Calculated properties

Cs2US4 (No. 139)
functional: PBEsol
remark: doubtful
static dielectric constant ε_0: 19

FeCo3Pd (No. 2), ordered P-1 structure with 75% unlike-atom pairs
functional: r2SCAN
remark: doubtful: it includes the strain energy of another functional's geometry
total energy with respect to the Cm-ordered phase: -24.40 meV/atom

TaMn2B4 (No. 71)
functional: RPA@PBEsol
remark: doubtful: it includes the strain energy of another functional's geometry
enthalpy of formation: -0.6 eV atom⁻¹

Ti2Ta2Se7Te (No. 6), -2% isotropic strain within the (001) plane
functional: r2SCAN+D3(BJ)
longest center-to-vertex distance in the Ta coordination polyhedron: 2.595 Å
out-of-plane strain ε_⊥ for the (001) orientation: 1.110 %

tetragonal LaVO4 (No. 141)
functional: vdW-DF-cx
remark: doubtful
directionally averaged hole effective mass (harmonic mean): 1.516 m_e

C5RuSe5 (No. 15), pressurized to 8 GPa
functional: LDA
calculated electronic band gap: 0.5 eV

Ti3MoSi4 (No. 47)
functional: SOGGA
compression modulus: 164 GPa

Al3PAs2 (I-4m2)
functional: MN15
calculated electronic band gap: 3.2 eV

TaRhNi4 (No. 216), +2% isotropic strain within the (111) plane
functional: HSE06
calculated electronic band gap: 0.0 eV

PbIn2O4 (No. 227), with the lattice vectors of CaIn2O4
functional: MACE-MPA-0 (machine-learned potential)
compression modulus: 127 GPa

K2SnAs2 (No. 72)
functional: PBEsol
directionally averaged hole effective mass (harmonic mean): 1.237 m_e

Cs3Na3As2 (No. 156)
functional: SCAN
remark: doubtful: the gap is so narrow that the bands may be crossed or inverted
calculated direct band gap: 0.078 eV

Ag2HgSiS3Se (No. 8)
functional: BEEF-vdW
directionally averaged hole effective mass (harmonic mean): 1.054 m_e

Co2CuAl (P4/mmm)
functional: PBEsol+SOC
DOS within ~0.2 eV of E_F: 1.160 states/eV per atom
largest single-site spin moment (m_max): 0.953 μB
largest orbital moment magnitude on any atom: 0.060 μB

SrCaPt4Sb4 (P4mm), +1.5% biaxial strain in the (001) plane
functional: r2SCAN
remark: doubtful
DOS within ~0.2 eV of E_F: 0.492 states/eV per atom
ΔE vs. the undeformed cell: 2.641 meV/atom

YInAl2O6 (No. 8)
functional: PBEsol
effective mass of electrons: 0.32 m_e